Calculated properties

According to DD-PBE0 on HSE06 geometries, the scandium–lanthanum complex (ScHf–LaHf) in HfZrO4 (HZO) in Pc (polar orthorhombic phase, Hf and Zr in alternate (001) planes, charge -1, spin 1/2, about C1 symmetry, nucleus: Zr with 7 O at 2.02 to 2.29 Å, 2.09 Å from the atom with the most spin) (remark: this charge is never the stable one; the isotropic part is numerically unsure by about 3 MHz; the isotropic part lacks core polarization) has an isotropic ⁹¹Zr HFCC of 14.0 MHz. At the HSE06 hybrid DFT level, the tantalum–aluminum complex (TaZr–AlZr) in m-zirconia (charge +1, spin 1/2, about C1 symmetry, nucleus: Zr with 7 O at 2.04 to 2.31 Å, 2.31 Å from the atom with the most spin) (remark: a lower, rearranged state exists; the isotropic part is numerically unsure by about 3 MHz; the isotropic part lacks core polarization) shows an isotropic ⁹¹Zr HFCC of 8.84 MHz.